Computed values

Calculations on substitutional Sn on the Si site at the (111) intrinsic stacking fault in cubic SiC (F-43m, No. 216) (net charge 0 e) with r2SCAN (VASP) (remark: not checked against measurements; no larger than its uncertainty) yield a change in the fault energy per 1% of sites (of the Si sites, estimated for a dilute random solution) of 0.1 mJ/m².
With LAK with a full core hole on r2SCAN geometries, we obtain for an O atom (neighbours In at 2.12 Å (which has 5 O), In at 2.19 Å (5 O), In at 2.38 Å (5 O)) in low-density non-crystalline InGaZnO4 (mass density 4.75 g/cm³) (defect-free, melt-quenched sample 3, broadened by 1 eV, energy scale aligned to the experimental peak of ZnO) (remark: not checked against measurements; a learned potential made the glass) a peak cross-section of the O K-edge absorption (1st of 2 peaks) of 1.11 Mb and a peak cross-section of the O K-edge absorption (2nd of 2 peaks) of 0.58 Mb.
Calculations on the reaction Ir(C2H4)* → Ir* + C2H4* on Ir(211) with rev-vdW-DF2 yield a Ir-C distance in the transition state (breaking bond) of 3.08 Å, a magnitude of the transition state's imaginary frequency (rigid slab) of 95 cm-1, a net Bader charge on the adsorbate in the transition state of -0.08 e and a zero-point correction to the forward barrier of -0.02 eV.
Calculations on the reaction CHO2* → H* + CO2 at a full inhibitor layer of HCOOH (bound by HCOOH → CHO2* + ½ H2; 7.2 per nm²) on pristine Mo(110) (1.54 nm² supercell) with r2SCAN+rVV10 yield a C-H distance at the transition state (a bond that the reaction breaks) of 1.46 Å, a O-Mo distance at the transition state (a bond that the reaction breaks, shorter of two) of 2.04 Å, a O-Mo distance at the transition state (a bond that the reaction breaks, longer of two) of 3.22 Å, a lower bound on the transition state's imaginary frequency of 644 cm-1 and a zero-point correction to the activation barrier of -0.19 eV.
With a collision-limit estimate on PBE0-D3(BJ), we obtain for the gas-phase reaction Sn(allyl)2 → Sn(allyl) + allyl (remark: not checked against measurements) a log10 of an upper bound on the high-pressure rate constant in s⁻¹ (200 °C) of 0.1, a log10 of an upper bound on the high-pressure rate constant in s⁻¹ (300 °C) of 3.4 and a log10 of an upper bound on the high-pressure rate constant in s⁻¹ (400 °C) of 5.7.
Calculations on a free pair of neutral vanadium and lead atoms (head-on approach along the lowest potential curve found, at the stated c.m. energy) with scalar-relativistic r2SCAN (remark: not checked against measurements) yield a distance of closest approach (at 300 eV) of 0.894 Å, a distance of closest approach (at 1000 eV) of 0.654 Å and a distance of closest approach (at 3000 eV) of 0.4684 Å.
With r2SCAN+rVV10, we obtain for a Ta atom (in C8H24N4Ta; bonded to 4 N, and to 3 Ru of the surface) of the adsorbed product of the step Ta(NMe2)5 → Ta(NMe2)4* + NMe2* on bare Ru(0001) surface (at a coverage of 0.99/nm²) (remark: the product may have lower forms) a shortest bond length Ta-N of 2.08 Å, a longest bond length Ta-N of 2.11 Å, a shortest bond length Ta-Ru (to the surface) of 2.65 Å, a longest bond length Ta-Ru (to the surface) of 2.77 Å and a height above the adsorbate-free surface's top heavy atom of 2.3 Å.
With HSE06 (partly with r2SCAN force constants) + T-matrix and Boltzmann transport, we obtain for Si on a lattice site (Si_C) in cubic diamond (C) (neutral defects at 1e20 cm⁻³) (remark: the same calculation in r2SCAN missed its lab check) a reduction of the lattice thermal conductivity at 300 K of 61 % and an added thermal resistivity at 300 K of 0.59 m K/kW.
Calculations on the gas-phase dissociative electron attachment e⁻ + SnMe(CF3) → Sn(CF3)⁻ + CH3 with PBE0-D3(BJ)//ωB97X-D3(BJ) (remark: not checked against measurements) yield a thermochemical threshold energy at 0 K of 0.66 eV.
Calculations on the reaction Hf(NMe2)4 → C8H23HfN4* + H* (by C-H scission; Hf(NMe2)4 = tetrakis(dimethylamido)hafnium) at a full inhibitor layer of 2,2,6,6-tetramethyl-3,5-heptanedione (enol) (bound by Hthd → C11H19O2* + ½ H2; 1.3 per nm²), less one molecule per cell, on bare Cu(111) (1.48 nm² cell, gas at 10 Pa) with transition-state theory on rev-vdW-DF2//r2SCAN+rVV10 (remark: not checked against measurements; with estimated vibrations) yield a Arrhenius activation energy of the reaction from the adsorbed state (250 °C) of 0.91 eV, a log10 of the rate constant of the reaction from the adsorbed state in s⁻¹ (250 °C) of 4.3, a log10 of the reverse rate constant in s⁻¹ (250 °C) of 8.5 and a log10 of the reaction probability per collision (250 °C) of -5.1.
With PBE0-D3(BJ), we obtain for the gas-phase reaction Al(CH3CH(CH2)CH3)2(dmap) → AlH(CH3CH(CH2)CH3)(dmap) + CH3C(CH2)CH3 (dmap: 1-dimethylamino-2-propoxide) a magnitude of the transition state's imaginary frequency of 624 cm-1, a C-H distance in the transition state (breaking bond) of 1.599 Å, a Al-C distance in the transition state (breaking bond) of 2.158 Å and a Al-H distance in the transition state (forming bond) of 1.70 Å.
With scalar-relativistic CCSD(T), we obtain for an isolated pair of neutral K and Cd atoms (lowest electronic state found, classical scattering by the repulsive part of the potential, by centre-of-mass energy) (remark: not checked against measurements) a momentum-transfer cross section (at 100 eV) of 4.35 Å², a momentum-transfer cross section (at 300 eV) of 2.56 Å², a momentum-transfer cross section (at 1000 eV) of 1.37 Å² and a momentum-transfer cross section (at 3000 eV) of 0.677 Å².